reaction Rh(EtCp)(cod)(g) + 39/2 HCHO(g) → Rh(s) + 39/2 CO(g) + 15 CH4(g), cod: 1,5-cyclooctadiene / RPBE//rev-vdW-DF2 (remark: this method missed its lab check, putting depositions too far uphill) / reaction energy without zero-point or thermal corrections: -10.54 eV / Gibbs free energy of reaction at 200 °C and 1 bar partial pressure of each gas: -20.74 eV / Gibbs free energy of reaction at 300 °C and 1 bar partial pressure of each gas: -22.75 eV / Gibbs free energy of reaction at 400 °C and 1 bar partial pressure of each gas: -24.72 eV
reaction 2 Al(CH3CH(CH2)CH3)3(g) + 1/2 [RhCl(CO)2]2(g) → RhAl(s) + Al(CH3CH(CH2)CH3)2Cl(g) + 4 CH3C(CH2)CH3(g) + 2 CO(g) + 2 H2(g) / optB88-vdW//rev-vdW-DF2 (remark: this method missed its lab check, putting depositions too far uphill) / reaction energy without zero-point or thermal corrections: 1.17 eV / Gibbs free energy of reaction at 200 °C and 1 bar partial pressure of each gas: -4.05 eV / Gibbs free energy of reaction at 300 °C and 1 bar partial pressure of each gas: -4.99 eV / Gibbs free energy of reaction at 400 °C and 1 bar partial pressure of each gas: -5.93 eV
reaction MoCp(CO)2(NO)(g) + 1/6 (CH3)3CNH2(g) → Mo(s) + 1/6 CH3C(CH2)CH3(g) + 11/8 CH2CHCCH(g) + 3/2 CO2(g) + 7/12 N2(g) / optB88-vdW//rev-vdW-DF2 (remark: this method missed its lab check, putting depositions too far uphill) / reaction energy without zero-point or thermal corrections: 1.75 eV / Gibbs free energy of reaction at 200 °C and 1 bar partial pressure of each gas: -0.27 eV / Gibbs free energy of reaction at 300 °C and 1 bar partial pressure of each gas: -0.66 eV / Gibbs free energy of reaction at 400 °C and 1 bar partial pressure of each gas: -1.05 eV
reaction Co(tmeda)Cl2(g) + 8/3 SiH4(g) → CoSi2(s) + tmeda(g) + 2/3 SiHCl3(g) + 5 H2(g), tmeda: tetramethylethylenediamine / RPBE//rev-vdW-DF2 (remark: this method missed its lab check, putting depositions too far uphill) / reaction energy without zero-point or thermal corrections: -2.19 eV / Gibbs free energy of reaction at 200 °C and 1 bar partial pressure of each gas: -3.88 eV / Gibbs free energy of reaction at 300 °C and 1 bar partial pressure of each gas: -4.18 eV / Gibbs free energy of reaction at 400 °C and 1 bar partial pressure of each gas: -4.50 eV
reaction Ti(CH3CH(CH3)O)4(g) + 5 AlH3(N(CH3)3)(g) → TiAl(s) + 4 AlH2(CH3CH(CH3)O)(g) + 5 N(CH3)3(g) + 7/2 H2(g) / rev-vdW-DF2 (remark: this method missed its lab check, putting depositions too far uphill) / reaction energy without zero-point or thermal corrections: 3.83 eV / Gibbs free energy of reaction at 200 °C and 1 bar partial pressure of each gas: -1.09 eV / Gibbs free energy of reaction at 300 °C and 1 bar partial pressure of each gas: -2.01 eV / Gibbs free energy of reaction at 400 °C and 1 bar partial pressure of each gas: -2.94 eV
reaction 29/4 Ni2Si(s) + NiCp(NO)(g) → 1/2 Ni31Si12(s) + 1/4 Si3N4(s) + 1/2 SiO2(s) + 15/4 C(s) + 5/4 CH4(g) / optB88-vdW//rev-vdW-DF2 (remark: this method missed its lab check, putting depositions too far uphill) / reaction energy without zero-point or thermal corrections: -7.83 eV / Gibbs free energy of reaction at 200 °C and 1 bar partial pressure of each gas: -7.61 eV / Gibbs free energy of reaction at 300 °C and 1 bar partial pressure of each gas: -7.56 eV / Gibbs free energy of reaction at 400 °C and 1 bar partial pressure of each gas: -7.50 eV
the reaction IrF6(g) + 3 CH3CH(CH3)OH(g) → Ir(s) + 3 CH3C(CH2)OH(g) + 6 HF(g) / r2SCAN+rVV10//rev-vdW-DF2 (remark: this method missed its lab check, putting depositions too far uphill) / reaction energy without zero-point or thermal corrections: -1.85 eV / Gibbs free energy of reaction at 200 °C and 1 bar partial pressure of each gas: -5.65 eV / Gibbs free energy of reaction at 300 °C and 1 bar partial pressure of each gas: -6.38 eV / Gibbs free energy of reaction at 400 °C and 1 bar partial pressure of each gas: -7.11 eV
the reaction Ni(acac)2(g) + AlI3(g) + 5/2 H2(g) → NiAl(s) + 2 CH3CCC(CH3)O(g) + 2 H2O(g) + 3 HI(g), acac: acetylacetonate / optB88-vdW//rev-vdW-DF2 (remark: this method missed its lab check, putting depositions too far uphill) / reaction energy without zero-point or thermal corrections: 5.53 eV / Gibbs free energy of reaction at 200 °C and 1 bar partial pressure of each gas: 2.95 eV / Gibbs free energy of reaction at 300 °C and 1 bar partial pressure of each gas: 2.43 eV / Gibbs free energy of reaction at 400 °C and 1 bar partial pressure of each gas: 1.91 eV
the reaction Ru(Me-amd)2(CO)2(g) + SiH4(g) → Ru(s) + SiH3N(C(CH3)(NCH3))(CH3)(g) + CH3NHCHCH2(g) + CH2NH(g) + 2 CO(g), Me-amd: N,N'-dimethylacetamidinate / rev-vdW-DF2 (remark: this method missed its lab check, putting depositions too far uphill) / reaction energy without zero-point or thermal corrections: 2.64 eV / Gibbs free energy of reaction at 200 °C and 1 bar partial pressure of each gas: 0.31 eV / Gibbs free energy of reaction at 300 °C and 1 bar partial pressure of each gas: -0.15 eV / Gibbs free energy of reaction at 400 °C and 1 bar partial pressure of each gas: -0.61 eV
the reaction 3 RhCp(CO)2(g) + 4 SiH3N(CH3)2(g) → Rh3Si4(s) + 3 CpH(g) + 4 CH3NCH2(g) + 6 CO(g) + 13/2 H2(g) / r2SCAN+rVV10//rev-vdW-DF2 (remark: this method missed its lab check, putting depositions too far uphill) / reaction energy without zero-point or thermal corrections: 5.04 eV / Gibbs free energy of reaction at 200 °C and 1 bar partial pressure of each gas: -3.68 eV / Gibbs free energy of reaction at 300 °C and 1 bar partial pressure of each gas: -5.27 eV / Gibbs free energy of reaction at 400 °C and 1 bar partial pressure of each gas: -6.86 eV
the reaction ScCp3(g) + 5/2 [AlCl3]2(g) + 8 H2(g) → Al3Sc(s) + 2 AlCp(g) + CpH(g) + 15 HCl(g) / RPBE//rev-vdW-DF2 (remark: this method missed its lab check, putting depositions too far uphill) / reaction energy without zero-point or thermal corrections: 18.85 eV / Gibbs free energy of reaction at 200 °C and 1 bar partial pressure of each gas: 13.89 eV / Gibbs free energy of reaction at 300 °C and 1 bar partial pressure of each gas: 12.88 eV / Gibbs free energy of reaction at 400 °C and 1 bar partial pressure of each gas: 11.89 eV
reaction Ti(N(CH3)2)4(g) + 3/2 [Al(N(CH3)2)3]2(g) → Al3Ti(s) + 13 CH3NCH2(g) + 13/2 H2(g) / RPBE//rev-vdW-DF2 (remark: this method missed its lab check, putting depositions too far uphill) / reaction energy without zero-point or thermal corrections: 15.76 eV / Gibbs free energy of reaction at 200 °C and 1 bar partial pressure of each gas: 1.08 eV / Gibbs free energy of reaction at 300 °C and 1 bar partial pressure of each gas: -1.48 eV / Gibbs free energy of reaction at 400 °C and 1 bar partial pressure of each gas: -4.06 eV
the reaction 3 Mo(C6H6)2(g) + 2 SiH3Cl(g) → Mo3Si(s) + 6 C6H6(g) + SiCl2(g) + 3 H2(g) / RPBE//rev-vdW-DF2 (remark: this method missed its lab check, putting depositions too far uphill) / reaction energy without zero-point or thermal corrections: -5.53 eV / Gibbs free energy of reaction at 200 °C and 1 bar partial pressure of each gas: -9.04 eV / Gibbs free energy of reaction at 300 °C and 1 bar partial pressure of each gas: -9.75 eV / Gibbs free energy of reaction at 400 °C and 1 bar partial pressure of each gas: -10.45 eV
the reaction 2 RuCp2(g) + 3 SiHCl3(g) + 13 H2(g) → Ru2Si3(s) + 10 C2H4(g) + 9 HCl(g) / RPBE//rev-vdW-DF2 (remark: this method missed its lab check, putting depositions too far uphill) / reaction energy without zero-point or thermal corrections: 1.70 eV / Gibbs free energy of reaction at 200 °C and 1 bar partial pressure of each gas: 0.56 eV / Gibbs free energy of reaction at 300 °C and 1 bar partial pressure of each gas: 0.04 eV / Gibbs free energy of reaction at 400 °C and 1 bar partial pressure of each gas: -0.44 eV
reaction 3 Ir(EtCp)(cod)(g) + 5 SiH2I2(g) → Ir3Si5(s) + 3 cyclo[C(CHCH3)CHCHCHCH](g) + 3 CHCCCH(g) + 6 C2H2(g) + 31/2 H2(g) + 10 I(g), cod: 1,5-cyclooctadiene / r2SCAN+rVV10//rev-vdW-DF2 (remark: this method missed its lab check, putting depositions too far uphill) / reaction energy without zero-point or thermal corrections: 46.64 eV / Gibbs free energy of reaction at 200 °C and 1 bar partial pressure of each gas: 23.85 eV / Gibbs free energy of reaction at 300 °C and 1 bar partial pressure of each gas: 19.79 eV / Gibbs free energy of reaction at 400 °C and 1 bar partial pressure of each gas: 15.68 eV
reaction 6 AlH3(N(CH3)3)(g) + 4 Ti(CH3)Cl3(g) → TiAl2(s) + 3 TiCl4(g) + 4 AlH2(CH3)(g) + 6 N(CH3)3(g) + 5 H2(g) / optB88-vdW//rev-vdW-DF2 (remark: this method missed its lab check, putting depositions too far uphill) / reaction energy without zero-point or thermal corrections: 3.16 eV / Gibbs free energy of reaction at 200 °C and 1 bar partial pressure of each gas: -2.31 eV / Gibbs free energy of reaction at 300 °C and 1 bar partial pressure of each gas: -3.35 eV / Gibbs free energy of reaction at 400 °C and 1 bar partial pressure of each gas: -4.38 eV
reaction 3 Ir(acac)3(g) + 1/2 Si2Cl6(g) + 15 H2(g) → Ir3Si(s) + 9 CH3CHCH2(g) + 9 CH2CO(g) + 3 HCl(g) + 9 H2O(g), acac: acetylacetonate / rev-vdW-DF2 (remark: this method missed its lab check, putting depositions too far uphill) / reaction energy without zero-point or thermal corrections: 9.14 eV / Gibbs free energy of reaction at 200 °C and 1 bar partial pressure of each gas: -2.34 eV / Gibbs free energy of reaction at 300 °C and 1 bar partial pressure of each gas: -4.86 eV / Gibbs free energy of reaction at 400 °C and 1 bar partial pressure of each gas: -7.30 eV
reaction 1/3 [CuCl]3(g) → Cu(s) + 1/2 Cl2(g) / r2SCAN+rVV10//rev-vdW-DF2 (remark: this method missed its lab check, putting depositions too far uphill) / reaction energy without zero-point or thermal corrections: 0.62 eV / Gibbs free energy of reaction at 200 °C and 1 bar partial pressure of each gas: 0.58 eV / Gibbs free energy of reaction at 300 °C and 1 bar partial pressure of each gas: 0.58 eV / Gibbs free energy of reaction at 400 °C and 1 bar partial pressure of each gas: 0.57 eV
reaction NiCp2(g) + 1/2 Si2H6(g) → NiSi(s) + 2 CpH(g) + 1/2 H2(g) / rev-vdW-DF2 (remark: this method missed its lab check, putting depositions too far uphill) / reaction energy without zero-point or thermal corrections: -2.18 eV / Gibbs free energy of reaction at 200 °C and 1 bar partial pressure of each gas: -2.65 eV / Gibbs free energy of reaction at 300 °C and 1 bar partial pressure of each gas: -2.77 eV / Gibbs free energy of reaction at 400 °C and 1 bar partial pressure of each gas: -2.88 eV
the reaction Ir(CH2CHCH2)(CO)3(g) + 2 Al(CH3)2Cl(g) → IrAl(s) + Al(CH3)Cl2(g) + CH3CHCH2(g) + 3/2 C2H2(g) + 3 CO(g) + 5/2 H2(g) / optB88-vdW//rev-vdW-DF2 (remark: this method missed its lab check, putting depositions too far uphill) / reaction energy without zero-point or thermal corrections: 4.42 eV / Gibbs free energy of reaction at 200 °C and 1 bar partial pressure of each gas: 0.21 eV / Gibbs free energy of reaction at 300 °C and 1 bar partial pressure of each gas: -0.53 eV / Gibbs free energy of reaction at 400 °C and 1 bar partial pressure of each gas: -1.27 eV
reaction Ti(CH3)2Cp2(g) + 2 SiH4(g) → TiSi2(s) + 6 C2H4(g) / RPBE//rev-vdW-DF2 (remark: this method missed its lab check, putting depositions too far uphill) / reaction energy without zero-point or thermal corrections: -0.34 eV / Gibbs free energy of reaction at 200 °C and 1 bar partial pressure of each gas: -2.39 eV / Gibbs free energy of reaction at 300 °C and 1 bar partial pressure of each gas: -2.89 eV / Gibbs free energy of reaction at 400 °C and 1 bar partial pressure of each gas: -3.38 eV
the reaction 4 CoAl(s) + Co(acac)3(g) → 2 Al2O3(s) + 5 Co(s) + 39/4 C(s) + 21/4 CH4(g), acac: acetylacetonate / rev-vdW-DF2 (remark: this method missed its lab check, putting depositions too far uphill) / reaction energy without zero-point or thermal corrections: -19.05 eV / Gibbs free energy of reaction at 200 °C and 1 bar partial pressure of each gas: -21.28 eV / Gibbs free energy of reaction at 300 °C and 1 bar partial pressure of each gas: -21.65 eV / Gibbs free energy of reaction at 400 °C and 1 bar partial pressure of each gas: -22.00 eV
reaction 4/3 RuAl(s) + RuCl4(g) → 7/3 Ru(s) + 2/3 [AlCl3]2(g) / r2SCAN+rVV10//rev-vdW-DF2 (remark: this method missed its lab check, putting depositions too far uphill) / reaction energy without zero-point or thermal corrections: -5.11 eV / Gibbs free energy of reaction at 200 °C and 1 bar partial pressure of each gas: -4.77 eV / Gibbs free energy of reaction at 300 °C and 1 bar partial pressure of each gas: -4.71 eV / Gibbs free energy of reaction at 400 °C and 1 bar partial pressure of each gas: -4.64 eV
reaction of gaseous WCl6 with 7/2 SiH3N(CH3)2(g) to give solid WSi2, 3/2 SiCl4(g), 7/2 HN(CH3)2(g) and 7/2 H2(g) / RPBE//rev-vdW-DF2 (remark: this method missed its lab check, putting depositions too far uphill) / reaction energy without zero-point or thermal corrections: -4.08 eV / Gibbs free energy of reaction at 200 °C and 1 bar partial pressure of each gas: -6.09 eV / Gibbs free energy of reaction at 300 °C and 1 bar partial pressure of each gas: -6.52 eV / Gibbs free energy of reaction at 400 °C and 1 bar partial pressure of each gas: -6.95 eV
reaction MoO2Cl2(g) + 5 SiH2I2(g) → MoSi2(s) + SiCl2(g) + 2 SiO(g) + 5 H2(g) + 10 I(g) / RPBE//rev-vdW-DF2 (remark: this method missed its lab check, putting depositions too far uphill) / reaction energy without zero-point or thermal corrections: 18.45 eV / Gibbs free energy of reaction at 200 °C and 1 bar partial pressure of each gas: 12.17 eV / Gibbs free energy of reaction at 300 °C and 1 bar partial pressure of each gas: 10.90 eV / Gibbs free energy of reaction at 400 °C and 1 bar partial pressure of each gas: 9.64 eV
reaction Ta(N(CH3)2)5(g) + 2 SiH3CH3(g) → TaSi2(s) + 5 HCN(g) + 9/2 H2(g) + 7 CH4(g) / r2SCAN+rVV10//rev-vdW-DF2 (remark: this method missed its lab check, putting depositions too far uphill) / reaction energy without zero-point or thermal corrections: 5.96 eV / Gibbs free energy of reaction at 200 °C and 1 bar partial pressure of each gas: -4.23 eV / Gibbs free energy of reaction at 300 °C and 1 bar partial pressure of each gas: -6.08 eV / Gibbs free energy of reaction at 400 °C and 1 bar partial pressure of each gas: -7.93 eV
reaction 12/13 Al3Ta(s) + AlH3(N(CH3)3)(g) → 9/13 Al4C3(s) + AlN(s) + 12/13 TaC(s) + 6 H2(g) / optB88-vdW//rev-vdW-DF2 (remark: this method missed its lab check, putting depositions too far uphill) / reaction energy without zero-point or thermal corrections: -3.27 eV / Gibbs free energy of reaction at 200 °C and 1 bar partial pressure of each gas: -6.88 eV / Gibbs free energy of reaction at 300 °C and 1 bar partial pressure of each gas: -7.42 eV / Gibbs free energy of reaction at 400 °C and 1 bar partial pressure of each gas: -7.97 eV
the reaction Ir(C2H4)2Cp(g) → Ir(s) + 23/4 C(s) + 13/4 CH4(g) / rev-vdW-DF2 (remark: this method missed its lab check, putting depositions too far uphill) / reaction energy without zero-point or thermal corrections: -5.13 eV / Gibbs free energy of reaction at 200 °C and 1 bar partial pressure of each gas: -6.44 eV / Gibbs free energy of reaction at 300 °C and 1 bar partial pressure of each gas: -6.68 eV / Gibbs free energy of reaction at 400 °C and 1 bar partial pressure of each gas: -6.92 eV
the reaction Ni(CH2CHCH2)Cp(g) + 4 SiH3Cl(g) → NiSi2(s) + CpH(g) + CH3CHCH2(g) + 2 SiCl2(g) + 5 H2(g) / RPBE//rev-vdW-DF2 (remark: this method missed its lab check, putting depositions too far uphill) / reaction energy without zero-point or thermal corrections: 0.51 eV / Gibbs free energy of reaction at 200 °C and 1 bar partial pressure of each gas: -1.97 eV / Gibbs free energy of reaction at 300 °C and 1 bar partial pressure of each gas: -2.45 eV / Gibbs free energy of reaction at 400 °C and 1 bar partial pressure of each gas: -2.94 eV